the reaction Ti(CH3)2Cp2* → Ti(cyclo[CCHCHCHCH])(CH3)2(Cp)* + H* on Si-terminated C54-TiSi2(111) precovered with 8.8 Cl per nm² (lateral cell area: 1.82 nm²) was studied in rev-vdW-DF2 (remark: this method missed its lab check on clean surfaces' barriers; the surface itself rearranges; the layer rearranges into a lower form than its reference; the barrier may be far too high, as the path may not begin at the reactant's lowest pose; counts from the reactant's rearranged layer; the top may be too high, as its layer is in a higher form than the reactant's; may include a further rebuilding of the surface), where its activation barrier relative to the adsorbed reactant equals 2.81 eV. Within r²SCAN, an O atom (neighbours Ga at 1.80 Å (which has 4 O), In at 2.18 Å (6 O), In at 2.19 Å (6 O)) in amorphous In-Ga-Zn oxide (In:Ga:Zn = 5:1:3) (defect-free, quenched sample 6) (remark: not checked against measurements; a learned potential made the glass) is found to have an O 1s binding energy shift in the initial-state approximation, relative to the O mean in the pristine film of 0.12 eV. A C atom (in C12H30N3Ti; bonded to 2 H, N and C; one of 6 alike) of the adsorbed product of the step O-H* + Ti(NEt2)4 → O-Ti(NEt2)3* + HNEt2 on OH-terminated anatase TiO2(001) (4.7 terminal OH nm⁻²) (surface concentration Γ = 0.78 nm⁻²) was studied in r²SCAN on r²SCAN+rVV10 geometries (remark: the real surface's full reconstruction is left out; the product may have lower forms), where its ground-state q_Bader(C) equals 0.42 e, its Q_Bader of C (final state, incl. core-hole charge) equals -0.72 e, its Bader electrons gained by the adsorbate upon core-hole creation (overestimates the charge transfer) equals 0.10 and its range of initial-state C 1s core-level shifts among like atoms (max − min) equals 0.09 eV. Within PBEsol, Ni solute at the Σ13 (31-40)/[0001] symmetrical tilt grain boundary of hcp Ru (solute concentration at the boundary of 1 atom/0.83 nm²) (remark: only its sign in r2SCAN was checked against measurements) is found to have a solute-induced change in the work of separation per solute atom in the Rice-Wang model, lowest-energy site on either fracture surface (negative = embrittling) of -0.36 eV. The band of the Ga-O stretch of OH bonded to Ga (one mode per cell) at the reacting site before the step O-H* + O-SiH2(NHtBu)* → (O)2SiH2* + tBuNH2 (earlier: SiH2(NHtBu)2 binds at O-H and loses NHtBu as tBuNH2) on amorphous InGaZnO4 surface model (OH coverage = 6.9 nm⁻²) (A_cell = 1.2 nm²) was studied in rev-vdW-DF2 (remark: one small patch, and a learned potential made the glass), where its mean bond length ⟨r⟩ of the stretching bonds equals 1.838 Å. Within r²SCAN, Cr at the coincidence interface of Ru(0001) with N-terminated TiN(111) (substituting for Ru 0.8 Å from the interface plane, one solute atom per 1.01 nm², matched at 16:13 surface cells, rotated by 13.9°, TiN strained by 0.3% and 0.3%) (remark: not checked against measurements; an idealized interface, with no sites tried inside the TiN) is found to have an E_seg relative to a substitutional site in bulk Ru (negative if bound) of -1.03 eV. the clean (2×2) adatom-reconstructed Si(111) surface, with rest atoms, after uptake of 11.7 Br atoms/nm² (A = 1.53 nm² per surface cell) was studied in r²SCAN+rVV10 (remark: a rebuilt layer, which a real surface needn't reach; this coverage is unstable against its neighbours, or a lower structure was missed), where its broken backbonds per supercell equals 14. MgZnO2 (Pmc21) with Si replacing 6.25% of the Zn atoms, i.e. 1.3×10²¹ Si atoms per cm³ (periodically doped ordered alloy, neutral impurities, r2SCAN cell parameters from before doping, excluding SOC) was studied in LAK on r²SCAN geometries (remark: the same calculation in HSE06 missed its lab check), where its a-axis optical effective mass of the pure host with the Fermi level rigidly shifted to give the same electron density equals 0.587 m_0, its optical effective mass along b of the undoped host in the rigid-band approximation at the same electron concentration equals 0.606 m_0 and its conductivity effective mass along c (pristine host, rigid-band model, same electron density) equals 0.596 m_0. Within r²SCAN+rVV10, the reaction TiCl4 → TiCl3* + Cl* (dissociative adsorption) on pristine Ir(111) surface (lateral cell area of 1.02 nm²) (remark: not checked against measurements) is found to have an E_ads of the unreacted molecule (negative = bound) of -2.37 eV, an E(product) − E(separated reactants) of -2.20 eV and a reaction energy relative to the separated reactants, product at the best site found of -2.26 eV. An O atom (bonded to 3 Ga; 3.45 Å from the defect) at interstitial H (charge +1; as a hydroxyl; nearest metals Ga at 2.5 Å, In at 2.7 Å, In at 3.0 Å, Zn at 3.0 Å and Ga at 3.1 Å) in a-InGaZnO (In:Ga:Zn = 1:2:1) was studied in r²SCAN (remark: not checked against measurements; a learned potential made the glass; without the cell's charged background, about 0.2 eV higher per unit of positive charge; with the core hole its sign may differ), where its O 1s binding energy shift in the initial-state approximation, relative to the O mean in the pristine film equals 0.22 eV and its initial-state O 1s core-level shift (CLS) from the same atom's binding energy in the pristine structure equals 0.19 eV. A vacant C site neighboring P replacing Si in 4H-silicon carbide (P6_3mc) (on the hexagonal site of Si and the quasi-cubic site of C, magnetic moment 0 μB at charge +3 and 1 μB at charge +2, metastable configuration at charge +2) was studied in DD-r²SCAN (remark: the pair isn't bound at some charges), where its ΔQ (+3/+2) equals 1.82 amu^½ Å and its peak atomic displacement for the +3/+2 charge-state pair equals 0.21 Å. An O atom (bonded to 3 In; 3.71 Å from the defect) at an O vacancy with one H 2.2 Å away (charge -1; as H on metal; the missing O was bonded to 4 In; the metals nearest to the vacant site are In at 1.8 Å, In at 2.0 Å, In at 2.4 Å, In at 2.6 Å and In at 3.7 Å) in a-InGaZnO (In:Ga:Zn = 3:1:1) was studied in r²SCAN (remark: not checked against measurements; a learned potential made the glass; it may ionize in a larger cell; metals trap two of the electrons, and in HSE06 such forms are almost never as stable as charge +1; without the cell's charged background, about 0.2 eV higher per unit of positive charge; with the core hole its sign may differ), where its O 1s binding energy shift in the initial-state approximation, relative to the O mean in the pristine film equals -0.09 eV and its initial-state O 1s core-level shift (CLS) from the same atom's binding energy in the pristine structure equals -0.03 eV. the exchange reaction AlH(CH3)2(g) + SiH4(g) → AlH2(CH3)(g) + SiH3CH3(g) was studied in transition-state theory with Eckart tunneling on CCSD(T)//ωB97X-D3(BJ) (remark: not checked against measurements), where its log10(k∞/cm³ molecule⁻¹ s⁻¹) at 100 °C equals -27.9, its log10(k∞/cm³ molecule⁻¹ s⁻¹) at 200 °C equals -24.9, its log10(k∞/cm³ molecule⁻¹ s⁻¹) at 300 °C equals -22.9 and its log10(k∞/cm³ molecule⁻¹ s⁻¹) at 400 °C equals -21.5. Within r²SCAN ΔSCF on r²SCAN+rVV10 geometries, a surface Rh atom (bonded to H and 9 Rh; level with the adsorbate-free surface's top heavy atom; one of 2 alike) beside reacted MeSH (split into CH3S (on Rh) and H (on Rh)) on bare Rh(111) (coverage 1.01 per nm²) (remark: its lab check passed, but had no case like this; other products may be lower) is found to have a Rh 3d5/2 core-level binding energy relative to EF (calibrated against one experimental peak) of 306.82 eV, a Rh 3d5/2 core-level shift with respect to the substrate line of -0.40 eV, an initial-state contribution to the Rh 3d5/2 core-level shift relative to the substrate peak of -0.45 eV and a final-state contribution to the Rh 3d5/2 core-level shift relative to the substrate peak of 0.05 eV. A C atom (bonded to 3 H and N; C-N 1.49 Å) of intact adsorbed Zr(NEtMe)4 on β-Si3N4 (0001) surface without adsorbates (surface concentration Γ = 0.67 nm⁻²) was studied in r²SCAN on r²SCAN+rVV10 geometries (remark: the surface is metastable, as it has a lower form; partly dissociated, with a bond stretched by over 18%), where its ground-state q_Bader(C) equals 0.23 e, its Q_Bader of C (final state, incl. core-hole charge) equals -0.84 e and its Bader electrons gained by the adsorbate upon core-hole creation (overestimates the charge transfer) equals 0.16. Ca replacing In in hexagonal indium nitride was studied in DD-RSH-CAM (remark: an unsure finite-size correction; this method missed its lab check), where its (−1/0) acceptor level above the valence band equals 0.36 eV and its (−1/0) acceptor level below the conduction band equals 0.32 eV. Ag replacing Hf in ordered Hf0.5Zr0.5O2 (Pc) (net magnetization 0 μB (q = -1), 1 μB (q = -2)) was studied in HSE06 (remark: the host also self-traps holes; such barriers missed their lab check, and real ones can be far lower), where its classical thermal barrier for hole capture from the 1D configuration-coordinate model, starting charge state -2 equals 0.20 eV and its activation barrier for capture of a hole at charge -2, Marcus model equals 0.11 eV. the reaction Ni(acac)2* → Ni(acac)* + acac* on Ni/Si-terminated NiSi(111) precovered with 3.9 CH3 per nm² (1.54 nm² cell, acac: acetylacetonate) was studied in r²SCAN+rVV10//rev-vdW-DF2 (remark: the same calculation in rev-vdW-DF2 missed its lab check on clean surfaces' barriers; the path may rise further; a lower path may have been missed; only an estimate, as no saddle converged; DFT didn't follow the whole path), where its activation barrier relative to the adsorbed reactant equals 0.09 eV. Within HSE06 on r²SCAN geometries, an O atom (bonded to 3 Ga; 2.72 Å from the defect) at an O vacancy holding one H (charge +1; as H on metal; the missing O was bonded to 2 Ga and 1 Zn; nearest metals Ga at 1.6 Å, Zn at 2.3 Å, Ga at 2.8 Å, Ga at 2.8 Å and Ga at 3.2 Å) in amorphous GaZnO_x (Ga/Zn = 5/1) (remark: such values missed their lab check; a learned potential made the glass) is found to have an electric quadrupole coupling constant C_Q of the O-17 nucleus of 6.49 MHz. Within rev-vdW-DF2, an ordered monolayer of the phosphonic acid C18H39O3P (R-PO(OH)2 → RPO3H* + ½ H2, R = octadecyl) on clean tetragonal W2N(001) with the β-Mo2N structure (areal density 3.64 nm⁻², 2-molecule supercell) (remark: this kind of calculation missed its lab check; such tilts were far too large) is found to have an average cant angle of the tails, measured from the surface normal of 52.5 °. Within ωB97M-V/SMD//B3LYP-D4, the cleavage of the Ga–N bond by HF in water for the Ga(NH2)2(NH3)-NHGa(NH2)2(NH3) cluster model of GaN (with 3 extra explicit water molecules and 1 M etchant, route where the new group first attaches to the metal) (remark: this method missed its lab check; the metal has fewer neighbors than in many solids, so may react far more easily than its film; the metal may hold too few waters; ωB97M-V's barriers on metals are below measured ones; forms with a further bridge, which can be much lower, were left out) is found to have a maximum Gibbs energy rise from the reactants or any minimum to a later transition state at 25 °C of 59.1 kJ/mol and a log10(k_Eyring/s⁻¹) per bond at 25 °C with 1 mol/L etchant of 2.4. Within r²SCAN, an O atom (bonded to 4 In; 2.94 Å from the defect) at an O vacancy holding one H (charge +1; as H on metal; the missing O was bonded to 4 In; nearest metals In at 2.0 Å, In at 2.3 Å, In at 2.5 Å, In at 2.9 Å and Zn at 3.4 Å) in amorphous In-Zn oxide (In:Zn = 5:1) (remark: such values missed their lab check; a learned potential made the glass) is found to have an electric quadrupole coupling constant C_Q of the O-17 nucleus of 2.26 MHz and an asymmetry parameter η of the electric field gradient tensor of 0.51. Within r²SCAN on HSE06 geometries, Sc replacing Hf neighboring F replacing O in baddeleyite-type hafnium oxide (charge +1, spin 1/2, on the O site with 3 Hf at a mean 2.08 Å, about C1 symmetry, nucleus: Sc with 6 O at 2.09 to 2.21 Å and 1 F at 2.19 Å, part of the defect, 2.16 Å from the atom with the most spin) (remark: transition-metal guests' couplings missed their lab check) is found to have an isotropic component of the ⁴⁵Sc hyperfine interaction of -12.1 MHz and an axial ⁴⁵Sc HFC parameter b (A∥ = A_iso + 2b) of 0.24 MHz. decomposition of AlH3(N(CH3)3)* to AlH3* + N(CH3)3* on Mo(110) with a preadsorbed Al layer of 14.3 nm⁻² (lateral cell area: 1.12 nm²) was studied in harmonic transition-state theory on RPBE//rev-vdW-DF2 (remark: may be too fast, as any rise to the separated fragments isn't counted), where its log10(k1/s⁻¹), forward step, T = 200 °C equals 9.3, its log10(k1/s⁻¹), forward step, T = 300 °C equals 10.1, its log10(k1/s⁻¹), forward step, T = 400 °C equals 10.7 and its log10 of the reaction probability per gas-surface collision at 300 °C equals -0.9.